DFT results

Q: What does r²SCAN give for intermetallic CaPtIn<sub>2</sub> [Cmcm, no. 63]?
A: The magnitude of C<sub>Q</sub>(In) is 144 MHz and the highest zero-field quadrupole resonance frequency of the In nuclei is 23.9 MHz.

Task: estimate the r²SCAN result for intermetallic ZrCo<sub>2</sub>Ga<sub>3</sub> [P6/mmm, no. 191].
Answer: magnitude of C<sub>Q</sub>(Co) 22.8 MHz, highest zero-field quadrupole resonance frequency of the Co nuclei 4.86 MHz, principal component of the electric field gradient at the gallium site -9.56 ×10²¹ V/m², electric field gradient asymmetry η at the gallium nucleus 0.53, magnitude of C<sub>Q</sub>(Ga) 39.5 MHz and highest zero-field quadrupole resonance frequency of the Ga nuclei 20.7 MHz

Q: What does r²SCAN give for dysprosium nickel borocarbide [I4/mmm, no. 139]?
A: The magnitude of C<sub>Q</sub>(B) is 1.21 MHz, the highest zero-field quadrupole resonance frequency of the B nuclei is 0.607 MHz, the principal component of the electric field gradient at the carbon site is -1.70 ×10²¹ V/m² and the electric field gradient asymmetry η at the carbon nucleus is 0.00.

Q: What does r²SCAN give for intermetallic SrCaAu<sub>2</sub>Zn<sub>2</sub> [P-3m1, no. 164]?
A: The magnitude of C<sub>Q</sub>(Ca) is 0.672 MHz, the highest zero-field quadrupole resonance frequency of the Ca nuclei is 0.144 MHz, the principal component of the electric field gradient at the zinc site is 8.10 ×10²¹ V/m², the electric field gradient asymmetry η at the zinc nucleus is 0.00, the magnitude of C<sub>Q</sub>(Zn) is 23.9 MHz and the highest zero-field quadrupole resonance frequency of the Zn nuclei is 7.16 MHz.